formula; symmetry; case; theory; remark; result
orthorhombic K2SbNbO6; Pmm2, orthorhombic; neutral potassium antisite on the antimony site, 40-atom cell, from the pure elements; DFT-PBEsol; -; E_f 7.68 eV
Sn2GeSi; R3m; (11-20) surface, 4.2 Å film, hydrogen-capped; DFT-PBEsol; -; electron affinity 3.35 eV
TaNbO5; Pmn21; (100) surface, 5.8 Å film; DFT-PBE; -; "mean nearest-neighbour distance 1.876 angstrom; slab thickness d between the centres of the outermost atoms 5.160 angstrom; shortest nearest-neighbor distance 1.802 angstrom"
monoclinic rhodium iridium oxide (Rh3IrO8); C2/m, monoclinic; aluminum substitutional on rhodium (site 1 of 2), 1 in 6; DFT-PBE; -; substitution energy E_sub -4.95 eV
3R graphite (C); -; sheet, 5 layers; rev-vdW-DF2; without LO-TO splitting; highest optical phonon frequency at Γ 1566 cm⁻¹
HfNbCN; P3m1; -; DFT-PBEsol; -; average volume per atom 11.2 Å³ per atom
monoclinic ordered Sn0.25Ge0.75S0.25Se0.75; Pm, monoclinic; bismuth substitutional on selenium (next to 2 Ge and 1 Sn), 1 in 12; MACE-MPA-0 (machine-learned potential); doubtful: it includes the strain energy of another functional's geometry; substitution energy E_sub 1.36 eV
tetragonal ordered Hf0.25Zr0.75O2; I-42m, tetragonal; neutral zirconium vacancy (site 1 of 2), 24-atom cell, from the pure elements; PET-OMat-S (machine-learned potential); -; E_f 15.96 eV
rhombohedral ordered Mg0.6Cd0.4O; R-3m, rhombohedral; -; DFT-HSE06; -; calculated band gap E_g 3.12 eV
LaCoSi; -; (100) film, about 8 Å thick (on the ordered crystal's own axes), with Ga for the outermost Si; DFT-PBE; -; "mean nearest-neighbour distance 2.479 angstrom; thickness between the outermost atoms 6.592 angstrom; substituent–host NN distance in the slab 2.422 angstrom"
Li2NbBiO6; R-3; (11-20) surface, 5.2 Å film; DFT-PBEsol; -; E_vac − E_VBM 6.76 eV
cubic lead fluoride (PbF2); Fm-3m, cubic; (111)-oriented surface, 13.6 Å film; DFT-PBEsol; -; electron affinity 2.39 eV